Computed values

[DFT-r2SCAN] MgYTl (space group P-62m): calculated energy gap = 0.00 eV
[DFT-HSE06] hexagonal delafossite ScCuO₂(112̄0) surface, 8.1 Å thick: calculated energy gap = 3.40 eV; vs observed: bulk ScCuO2 (phase not stated): optical gap 3.3 eV
[rev-vdW-DF2] WMoN2 (space group Imm2), (100) surface, 5.7 Å film: calculated energy gap = 0.00 eV
[DFT-r2SCAN] Al1 B1 N2(112̄0) surface (space group P3m1), 10.0 Å thick: calculated energy gap = 3.08 eV